At the SevenNet-l3i5 (machine-learned potential) level, Ti3TaNb (space group No. 12) shows a bulk modulus of 130 GPa.
According to PBEsol, Ga_{B} in Nb5BSi3 (space group No. 193) (1 out of 4) has a density of states within about 0.4 eV of the Fermi energy of 0.463 states/eV per atom.